Simulation summary

compound & space group & case & theory & ionization potential [eV] \\
\hline
Ge₄TeSe₃ & - & nanosheet & HSE06@PBE & 4.66 \\
monoclinic CdZnCl₄ & C2/m & nanosheet, 2 monolayers & HSE06@PBE & 8.78 \\